DFT results

compound & space group & case & theory & work function [eV] \\
\hline
CoPdSb2 & P-3m1 & (10-10) surface & r2SCAN+rVV10 & 4.83 \\
MgPt$_2$(100) surface & Fd$\bar{3}$m, #227 & - & r²SCAN & 4.53 \\